First-principles data

r2SCAN+SOC predicts that YTi2Ge4 (Immm) has an electronic DOS in a window of about ±0.2 eV centered on the Fermi energy of 0.477 states/eV per atom.

optPBE-vdW predicts that Mg3Ni2PdGa3 (P-6) (+2% uniaxial strain along [11-20]) has an electronic DOS in a window of about ±0.2 eV centered on the Fermi energy of 0.465 states/eV per atom and a uniaxial stress (tension positive) of 0.940 GPa.

vdW-DF2 gives Mn3PdNi4 (I4/mmm) an electronic DOS in a window of about ±0.2 eV centered on the Fermi energy of 1.124 states/eV per atom, a spin polarization ratio near the Fermi energy of 7.59 % and a maximum site-projected spin moment of 3.273 Bohr magnetons.

PBEsol+D3 gives C4H9N7 (P21/m) (at 4 GPa) (remark: doubtful) an electron band mass of 3.06 mₑ.

PBEsol gives TiFe2Si3 (Cmmm) a ΔHf of -0.39 eV/atom.

LDA predicts that C20H10N2 (P-1) (at 2 GPa) has a harmonic mean of the directional hole effective masses of 2.475 mₑ.

LDA predicts that Ta5Al (Cmmm) (+1.5% uniaxial strain along [010]) has an electronic DOS in a window of about ±0.2 eV centered on the Fermi energy of 0.964 states/eV per atom.

PBEsol gives Cu2Au3Sb (Cmmm) an atomic volume of 16.4 Å3/atom.

PBEsol gives YZn4Ga (Cmmm) a ΔHf of -0.32 eV/atom.

PBEsol gives MoZrTi2O8 (P422) (at 4.5 GPa) a net magnetization of 0.17 μ_B/atom.

LDA predicts that AuAgBr6 (P312) has an atomic volume of 25.3 Å3/atom.

r2SCAN predicts that magnetite (Fe3O4) (Fd-3m) (+4.5% shear strain between [110] and [001]) has a net magnetization of 0.57 μ_B/atom. In the lab, unstrained Fe3O4 (spinel, Fd-3m) shows a saturation moment per atom of 0.6 μB (from saturation magnetisation).